Computed values

* NbWCrN3 in Cm, No. 8, neutral vacancy on the W sublattice, 24-atom cell, μi = μi(pure element): DFT (PBEsol) formation energy 2.41 eV
* InGa2Te3, neutral Te vacancy (site 2 of 6) in a sheet, 36-atom cell, from the pure elements: HSE06 hybrid DFT (remark: doubtful: it includes the strain energy of another functional's geometry) formation energy 2.43 eV
* Co3Pt13 in Amm2, neutral Pt-on-Co antisite (next to 2 Co and 10 Pt), 32-atom cell, Co-rich: SevenNet-0 (machine-learned potential) formation energy 0.17 eV
* TaNb2N3 in P-3m1, No. 164, neutral vacancy on the N sublattice (site 1 of 4), 48-atom cell, μi = μi(pure element): r²SCAN+SOC (remark: doubtful: it includes the strain energy of another functional's geometry) formation energy 3.26 eV
* Na16Ba6N in Im-3m, neutral H interstitial, 46-atom cell, from the pure elements: r2SCAN meta-GGA formation energy -0.84 eV
* CsRbTeSe in P3m1, No. 156, neutral Se antisite on the Te site, 36-atom cell, μi = μi(pure element): r2SCAN meta-GGA (remark: doubtful: it includes the strain energy of another functional's geometry) formation energy -0.20 eV
* InAl2N2As in Cm, No. 8, neutral N antisite on the As site (next to 3 Al and 1 In), 36-atom cell, μi = μi(pure element): MACE-MPA-0 (machine-learned potential) formation energy -1.71 eV
* Sr2Rh3Sn in R-3m, No. 166, neutral Sn antisite on the Rh site, 24-atom cell, μi = μi(pure element): DFT (PBEsol) formation energy -0.15 eV
* Pd6Sb2P in P31m, No. 157, neutral Sb antisite on the Pd site (12-fold site), 27-atom cell, μi = μi(pure element): r2SCAN meta-GGA formation energy 1.61 eV
* Pt5Au4 in I4/mmm, No. 139, neutral vacancy on the Au sublattice, platinum-rich, 27 atoms/cell: MACE-MPA-0 (machine-learned potential) formation energy 1.04 eV
* Ba2LaPd4Sn3 in P-4m2, No. 115, neutral Sn interstitial, 30-atom cell, μi = μi(pure element): HSE06 hybrid DFT (remark: doubtful: it includes the strain energy of another functional's geometry) formation energy 1.00 eV
* Sc2HfB6 in P6/mmm, No. 191, neutral Hf antisite on the Sc site, 27-atom cell, μi = μi(pure element): rMS-RPBEl (remark: doubtful: it includes the strain energy of another functional's geometry) formation energy -0.68 eV